Calculated properties

1. Co5NbSc2B2 (space group No. 127): r²SCAN number of electrons in occupied 2p states per B atom 2.7, band center ε_2p − EF of occupied B states -4.08 eV
2. CaCs2I3Br (space group No. 71): r²SCAN shifted to the HSE06 gap + SOC direct absorption onset at α = 1 μm⁻¹ 5.05 eV, calculated energy difference ΔE (absorption onset minus band gap) 0.19 eV, direct absorption onset at α = 10 μm⁻¹ 5.38 eV, direct absorption coefficient at 589 nm 0.00 per μm, limiting efficiency of a 0.5-micrometre-thick solar cell based on the direct absorption spectrum 0.0 %